Calculated properties

r2SCAN+rVV10 predicts that Zr2MnFeIr2Al2 (space group P-4m2, #115) (remark: doubtful) has a G_VRH of 61.94 GPa, a Young's modulus (Voigt–Reuss–Hill average) of 166.0 GPa, a second-order elastic constant C11 of 281.0 GPa, a second-order elastic constant C12 of 86.49 GPa, a second-order elastic constant C13 of 153.5 GPa and a second-order elastic constant C33 of 210.8 GPa.

SevenNet-0 (machine-learned potential) gives La2YIn3S6 (space group C2/m, #12) a G_VRH of 17.29 GPa, a Young's modulus (Voigt–Reuss–Hill average) of 45.80 GPa, a ν_VRH of 0.324, a longitudinal wave velocity of the polycrystalline aggregate of 3.835 km s⁻¹, a transverse acoustic velocity vT in polycrystalline form of 1.955 km s⁻¹ and a Debye temperature derived from elastic moduli of 215.7 K.

PET-OMAD-S (machine-learned potential) predicts that SbTaO4 (space group Cmc21) has a G_VRH of 25.93 GPa, a Young's modulus (Voigt–Reuss–Hill average) of 69.22 GPa, a ν_VRH of 0.335, a longitudinal wave velocity of the polycrystalline aggregate of 3.746 km s⁻¹, a transverse acoustic velocity vT in polycrystalline form of 1.866 km s⁻¹ and a Debye temperature derived from elastic moduli of 261.0 K.

PET-OMat-S (machine-learned potential) gives Ca2Hg3Cu2 (space group C2/m, #12) a G_VRH of 18.73 GPa, a Young's modulus (Voigt–Reuss–Hill average) of 49.87 GPa, a ν_VRH of 0.331, a longitudinal wave velocity of the polycrystalline aggregate of 2.925 km s⁻¹, a transverse acoustic velocity vT in polycrystalline form of 1.469 km s⁻¹ and a Debye temperature derived from elastic moduli of 174.7 K.

r2SCAN meta-GGA predicts that MgCdS2 (space group Amm2, #38) has a G_VRH of 9.38 GPa, a Young's modulus (Voigt–Reuss–Hill average) of 25.33 GPa, a ν_VRH of 0.350, a longitudinal wave velocity of the polycrystalline aggregate of 3.506 km s⁻¹ and a transverse acoustic velocity vT in polycrystalline form of 1.685 km s⁻¹.

DFT (PBEsol) predicts that TiV4Mo (space group F-43m, #216) has a G_VRH of 34.71 GPa, a Young's modulus (Voigt–Reuss–Hill average) of 98.35 GPa, a second-order elastic constant C11 of 250.1 GPa, a second-order elastic constant C12 of 170.0 GPa, a second-order elastic constant C44 of 31.54 GPa and a ν_VRH of 0.417.

MACE-MPA-0 (machine-learned potential) predicts that WIr2 (space group C2/m, #12) has a G_VRH of 163.3 GPa, a Young's modulus (Voigt–Reuss–Hill average) of 425.7 GPa, a ν_VRH of 0.303, a longitudinal wave velocity of the polycrystalline aggregate of 5.225 km s⁻¹, a transverse acoustic velocity vT in polycrystalline form of 2.777 km s⁻¹ and a Debye temperature derived from elastic moduli of 375.9 K.

PET-OMat-S (machine-learned potential) predicts that Fe3Ni4Si (space group I4/mmm) has a G_VRH of 72.48 GPa, a Young's modulus (Voigt–Reuss–Hill average) of 191.9 GPa, a second-order elastic constant C11 of 218.4 GPa, a second-order elastic constant C12 of 154.6 GPa, a second-order elastic constant C13 of 155.5 GPa and a second-order elastic constant C33 of 274.3 GPa.

PET-OMAD-S (machine-learned potential) gives TaNi2Al5 (space group I4/mmm) (at 6 GPa) a G_VRH of 77.90 GPa, a Young's modulus (Voigt–Reuss–Hill average) of 201.9 GPa, a second-order elastic constant C11 of 266.6 GPa, a second-order elastic constant C12 of 87.02 GPa, a second-order elastic constant C13 of 144.5 GPa and a second-order elastic constant C33 of 196.9 GPa.

PET-MAD-S 1.6 (machine-learned potential) predicts that Na2LaInSe4 (space group P2/m, #10) (using the Na2LaBiSe4 cell parameters) has a G_VRH of 20.13 GPa, a Young's modulus (Voigt–Reuss–Hill average) of 49.58 GPa, a ν_VRH of 0.231, a longitudinal wave velocity of the polycrystalline aggregate of 3.535 km s⁻¹, a transverse acoustic velocity vT in polycrystalline form of 2.090 km s⁻¹ and a Debye temperature derived from elastic moduli of 227.8 K.

PET-OMat-S (machine-learned potential) predicts that ZrRuCoGe (space group F-43m) has a G_VRH of 40.10 GPa, a Young's modulus (Voigt–Reuss–Hill average) of 111.9 GPa, a second-order elastic constant C11 of 206.7 GPa, a second-order elastic constant C12 of 163.6 GPa, a second-order elastic constant C44 of 60.69 GPa and a ν_VRH of 0.395.

MACE-MPA-0 (machine-learned potential) predicts that Au4CuSn4 (space group I-42m) has a G_VRH of 9.09 GPa, a Young's modulus (Voigt–Reuss–Hill average) of 26.04 GPa, a second-order elastic constant C11 of 91.84 GPa, a second-order elastic constant C12 of 49.42 GPa, a second-order elastic constant C13 of 49.94 GPa and a second-order elastic constant C33 of 94.42 GPa.

DFT (PBEsol) predicts that LaCrH6 (space group R-3m, #166) has a G_VRH of 38.09 GPa, a Young's modulus (Voigt–Reuss–Hill average) of 93.82 GPa, a second-order elastic constant C11 of 146.9 GPa, a second-order elastic constant C12 of 38.89 GPa, a second-order elastic constant C13 of 36.37 GPa and a second-order elastic constant C33 of 59.06 GPa.

MACE-MPA-0 (machine-learned potential) predicts that Rh2NiAg3 (space group C2/m, #12) has a G_VRH of 50.55 GPa, a Young's modulus (Voigt–Reuss–Hill average) of 135.7 GPa, a ν_VRH of 0.342, a longitudinal wave velocity of the polycrystalline aggregate of 4.473 km s⁻¹, a transverse acoustic velocity vT in polycrystalline form of 2.190 km s⁻¹ and a Debye temperature derived from elastic moduli of 294.1 K.

PET-OMat-S (machine-learned potential) gives Sc3Ag2In (space group P4/mmm, #123) a G_VRH of 30.11 GPa, a Young's modulus (Voigt–Reuss–Hill average) of 79.49 GPa, a second-order elastic constant C11 of 94.22 GPa, a second-order elastic constant C12 of 61.14 GPa, a second-order elastic constant C13 of 64.70 GPa and a second-order elastic constant C33 of 92.01 GPa.

MACE-MPA-0 (machine-learned potential) predicts that Ti2FeIr2CoAl2 (space group P-4m2, #115) has a G_VRH of 88.56 GPa, a Young's modulus (Voigt–Reuss–Hill average) of 232.9 GPa, a second-order elastic constant C11 of 349.1 GPa, a second-order elastic constant C12 of 108.6 GPa, a second-order elastic constant C13 of 173.8 GPa and a second-order elastic constant C33 of 280.1 GPa.

PET-OMat-S (machine-learned potential) predicts that NiCu4Al5 (space group P3m1) has a G_VRH of 27.45 GPa, a Young's modulus (Voigt–Reuss–Hill average) of 76.07 GPa, a second-order elastic constant C11 of 159.5 GPa, a second-order elastic constant C12 of 87.93 GPa, a second-order elastic constant C13 of 82.87 GPa and a second-order elastic constant C33 of 171.2 GPa.

PET-OMat-S (machine-learned potential) predicts that Ga4PAsSb2 (space group Cm) has a G_VRH of 31.91 GPa, a Young's modulus (Voigt–Reuss–Hill average) of 79.65 GPa, a ν_VRH of 0.248, an empirically predicted hardness HV of 4.819 GPa, a longitudinal wave velocity of the polycrystalline aggregate of 4.367 km s⁻¹ and a transverse acoustic velocity vT in polycrystalline form of 2.529 km s⁻¹.

DFT-LDA gives Zn2In2S2Se3 (space group P-3m1, #164) a G_VRH of 22.34 GPa, a Young's modulus (Voigt–Reuss–Hill average) of 58.86 GPa, a second-order elastic constant C11 of 98.60 GPa, a second-order elastic constant C12 of 43.10 GPa and a second-order elastic constant C13 of 28.02 GPa.

PET-OMat-S (machine-learned potential) predicts that Co2Pt5Ni3 (space group C2/m, #12) has a G_VRH of 93.17 GPa, a Young's modulus (Voigt–Reuss–Hill average) of 241.2 GPa, a ν_VRH of 0.294, a longitudinal wave velocity of the polycrystalline aggregate of 4.503 km s⁻¹, a transverse acoustic velocity vT in polycrystalline form of 2.431 km s⁻¹ and a Debye temperature derived from elastic moduli of 340.4 K.

r2SCAN meta-GGA gives CsCdIrCl6 (space group P312, #149) a G_VRH of 7.39 GPa, a Young's modulus (Voigt–Reuss–Hill average) of 19.66 GPa, a second-order elastic constant C11 of 36.55 GPa, a second-order elastic constant C12 of 18.64 GPa and a second-order elastic constant C13 of 12.13 GPa.

PET-MAD-S 1.6 (machine-learned potential) predicts that Pd2Pt6Ga (space group Imm2) has a G_VRH of 46.36 GPa, a Young's modulus (Voigt–Reuss–Hill average) of 129.3 GPa, a ν_VRH of 0.394, a longitudinal wave velocity of the polycrystalline aggregate of 3.861 km s⁻¹, a transverse acoustic velocity vT in polycrystalline form of 1.614 km s⁻¹ and a Debye temperature derived from elastic moduli of 220.1 K.

PET-OMat-S (machine-learned potential) gives Cu3Te6BrCl2 (space group P1, #1) a G_VRH of 8.87 GPa, a Young's modulus (Voigt–Reuss–Hill average) of 23.08 GPa, a ν_VRH of 0.302, a longitudinal wave velocity of the polycrystalline aggregate of 2.368 km s⁻¹, a transverse acoustic velocity vT in polycrystalline form of 1.261 km s⁻¹ and a Debye temperature derived from elastic moduli of 139.0 K.

HISS gives MnSiN2 (space group P63/mmc, #194) (remark: not the ground state) a G_VRH of 180.9 GPa, a Young's modulus (Voigt–Reuss–Hill average) of 434.6 GPa, a second-order elastic constant C11 of 382.9 GPa, a second-order elastic constant C12 of 89.37 GPa, a second-order elastic constant C13 of 136.8 GPa and a second-order elastic constant C33 of 855.5 GPa.

Stillinger-Weber (force field) gives Zn3Hg2Se5 (space group R3m, #160) a G_VRH of 24.03 GPa, a Young's modulus (Voigt–Reuss–Hill average) of 63.67 GPa, a second-order elastic constant C11 of 103.6 GPa, a second-order elastic constant C12 of 47.37 GPa, a second-order elastic constant C13 of 39.27 GPa and a second-order elastic constant C33 of 89.29 GPa.

MACE-MPA-0 (machine-learned potential) predicts that PuGe (space group Pnma, #62) (remark: doubtful: it relaxed to a cell whose proportions differ from the given one's by over 8%) has a G_VRH of 23.49 GPa, a Young's modulus (Voigt–Reuss–Hill average) of 63.63 GPa, a maximum phonon frequency at Γ (simulation cell) of 165.8 cm-1, a ν_VRH of 0.354, a longitudinal wave velocity of the polycrystalline aggregate of 3.060 km s⁻¹ and a transverse acoustic velocity vT in polycrystalline form of 1.454 km s⁻¹.

MACE-MPA-0 (machine-learned potential) predicts that CuAl5 (space group P-3m1, #164) has a G_VRH of 28.33 GPa, a Young's modulus (Voigt–Reuss–Hill average) of 76.61 GPa, a second-order elastic constant C11 of 121.2 GPa, a second-order elastic constant C12 of 67.47 GPa, a second-order elastic constant C13 of 69.03 GPa and a second-order elastic constant C33 of 122.9 GPa.

PET-OMAD-S (machine-learned potential) predicts that Sn3Ge3SeS3Te2 (space group P1, #1) (ordered P1 structure with 50% unlike-atom pairs) has a G_VRH of 18.73 GPa, a Young's modulus (Voigt–Reuss–Hill average) of 48.62 GPa, a maximum phonon frequency at Γ (simulation cell) of 234.6 cm-1, a ν_VRH of 0.298, a longitudinal wave velocity of the polycrystalline aggregate of 3.390 km s⁻¹ and a transverse acoustic velocity vT in polycrystalline form of 1.819 km s⁻¹.

SevenNet-l3i5 (machine-learned potential) gives Cu4Mg2SiGeS8 (space group Amm2, #38) a G_VRH of 24.42 GPa, a Young's modulus (Voigt–Reuss–Hill average) of 65.66 GPa, a ν_VRH of 0.344, a longitudinal wave velocity of the polycrystalline aggregate of 5.387 km s⁻¹, a transverse acoustic velocity vT in polycrystalline form of 2.624 km s⁻¹ and a Debye temperature derived from elastic moduli of 327.1 K.

EAM (force field) gives NiCu4 (space group P42/m, #84) a G_VRH of 58.11 GPa, a Young's modulus (Voigt–Reuss–Hill average) of 152.4 GPa, a second-order elastic constant C11 of 197.5 GPa, a second-order elastic constant C12 of 93.87 GPa, a second-order elastic constant C13 of 113.1 GPa and a second-order elastic constant C33 of 174.6 GPa.

MACE-MPA-0 (machine-learned potential) gives Cs3RbNa2BiAs (space group P3m1, #156) a G_VRH of 5.77 GPa, a Young's modulus (Voigt–Reuss–Hill average) of 14.51 GPa, a second-order elastic constant C11 of 21.47 GPa, a second-order elastic constant C12 of 10.08 GPa, a second-order elastic constant C13 of 6.40 GPa and a second-order elastic constant C33 of 10.15 GPa.

rev-vdW-DF2 gives SbB3N4 (space group Cm) a G_VRH of 43.51 GPa, a Young's modulus (Voigt–Reuss–Hill average) of 108.6 GPa, a ν_VRH of 0.248, a longitudinal wave velocity of the polycrystalline aggregate of 5.853 km s⁻¹, a transverse acoustic velocity vT in polycrystalline form of 3.389 km s⁻¹ and a Debye temperature derived from elastic moduli of 495.9 K.